According to RPBE, indium incorporated on the titanium sublattice in δ-titanium(III) nitride (remark: not checked against measurements) has a triply degenerate eigenvalue of the elastic dipole tensor (> 0 for dilatation of the crystal) of 12.3 eV.

At the DFT-PBEsol level, interstitial Ga in diamond cubic Si (space group Fd-3m) (in the lowest form on its migration path) (remark: the same calculation in r2SCAN missed its lab check) shows a one third of the trace of the isotropic elastic dipole tensor, Tr(P)/3, in the +1 charge state with the Fermi energy at the valence-band edge (positive if the defect expands the lattice) of 8.1 eV.

According to RPBE, rhodium incorporated on the nickel sublattice in B2 nickel monoaluminide (remark: not checked against measurements) has a triply degenerate eigenvalue of the elastic dipole tensor (> 0 for dilatation of the crystal) of 3.3 eV.

According to RPBE, Ga on Ni's site in NiSi2 (space group Fm-3m) (remark: not checked against measurements) has a triply degenerate eigenvalue of the elastic dipole tensor (> 0 for dilatation of the crystal) of 13.1 eV.

At the RPBE level, a substitutional tungsten impurity in fcc platinum (remark: the same calculation in PBEsol missed its lab check) shows a triply degenerate eigenvalue of the elastic dipole tensor (> 0 for dilatation of the crystal) of -0.4 eV.

At the DFT (r2SCAN) level, iridium incorporated on the ruthenium sublattice in B2 ruthenium monoaluminide (space group Pm3̄m) (remark: not checked against measurements) shows a triply degenerate eigenvalue of the elastic dipole tensor (> 0 for dilatation of the crystal) of 0.1 eV.

At the hybrid DFT (HSE06) level, platinum incorporated on the magnesium sublattice in magnesium monoxide (space group Fm3̄m) (most stable configuration of each charge state) (remark: not checked against measurements) shows a one third of the trace of the isotropic elastic dipole tensor, Tr(P)/3, in the +2 charge state with the Fermi energy at the valence-band edge (positive if the defect expands the lattice) of 5.0 eV.

According to DFT-PBEsol, a lithium interstitial defect in ZB indium monophosphide (in the energetically most favorable arrangement on its migration route) (remark: the same calculation in r2SCAN missed its lab check) has a one third of the trace of the isotropic elastic dipole tensor, Tr(P)/3, in the +1 charge state with the Fermi energy at the valence-band edge (positive if the defect expands the lattice) of 3.6 eV.

According to DFT (r2SCAN), vanadium incorporated on the tantalum sublattice in rock-salt tantalum(IV) carbide (remark: not checked against measurements) has a triply degenerate eigenvalue of the elastic dipole tensor (> 0 for dilatation of the crystal) of -5.4 eV.

According to DFT (r2SCAN), the silicon self-interstitial in β-carborundum (most stable configuration of each charge state) (remark: not checked against measurements) has a one third of the trace of the isotropic elastic dipole tensor, Tr(P)/3, in the +4 charge state with the Fermi energy at the valence-band edge (positive if the defect expands the lattice) of 14.3 eV.

At the DFT (r2SCAN) level, a substitutional cobalt impurity in fcc copper (remark: the same calculation in PBEsol missed its lab check) shows a triply degenerate eigenvalue of the elastic dipole tensor (> 0 for dilatation of the crystal) of 0.5 eV.

At the hybrid DFT (HSE06) level, copper incorporated on the gallium sublattice in zinc-blende gallium monophosphide (space group F4̄3m) (most stable configuration of each charge state) (remark: not checked against measurements) shows a one third of the trace of the isotropic elastic dipole tensor, Tr(P)/3, in the -2 charge state with the Fermi energy at the valence-band edge (positive if the defect expands the lattice) of -2.5 eV.